Simulation summary

compound	symmetry	system	method	remark	result
GaPt2Ti2Sb (110) surface	I-42d, tetragonal	slab thickness = 10.7 Å	HSE	-	E_vac − E_VBM 4.30 eV
VCo	Pm-3m, cubic	-	r²SCAN	-	V/N 12.1 Å³/atom
AlIr5	Cmmm, orthorhombic	-	GGA-PBEsol	-	density of electronic states g(E) within roughly 0.4 eV on either side of the Fermi level 0.851 states/eV per atom
Fe2SSe	P4mm, tetragonal	Cl incorporated on the S sublattice, site fraction 1/8	DFT-LDA	doubtful	density of electronic states g(E) within roughly 0.4 eV on either side of the Fermi level 0.688 states/eV per atom
Ta3Sn	P4/mmm	neutral Sn-on-Ta antisite (site 1 of 2), 32-atom cell	HSE	-	density of electronic states g(E) within roughly 0.4 eV on either side of the Fermi level 0.499 states/eV per atom
Fr2AsOF5 (100) surface	I4mm, tetragonal	slab thickness = 12.7 Å	HISS	-	E_vac − E_VBM 7.61 eV
CoC6N6H8O2	C2/m, monoclinic	neutral N monovacancy (next to 1 C), 46 atoms/cell	GGA-PBEsol	-	computed gap between the highest occupied and lowest unoccupied levels 0.145 eV
BiLi12Sb3	Imm2, orthorhombic	-	SevenNet-l3i5 (machine-learned potential)	-	enthalpy of formation -0.60 eV per atom
Ge2STe (100) surface	P21/m, monoclinic	slab thickness = 17.3 Å	HSE	doubtful: the cells may differ in a second way, such as a distortion that only some of them made, so their differences needn't come from the stated change	surface energy -0.01 J/m2
ZrTiO4	I41md	neutral Zr vacancy, 36-atom cell	r²SCAN-L	doubtful: the moment doesn't fit the electron count, so bands are partly filled on this k-mesh	net spin magnetic moment per cell 3.802 μB; highest spin moment of any atom 0.807 μB
Al3Ti4	-	thin (0001)-oriented layer, thickness ~11 Å, Ga replacing the outermost Al atoms	GGA-PBEsol	-	average nearest-neighbour interatomic distance 2.707 Å; thickness d from the bottommost to the topmost atom 8.994 Å; nearest-neighbour separation between a substitutional atom and the host film 2.722 Å
Hf4CN3	P4/mmm	(110) surface, 4.5 Å film	HSE	doubtful	density of electronic states g(E) within roughly 0.2 eV on either side of the Fermi level 0.391 states/eV per atom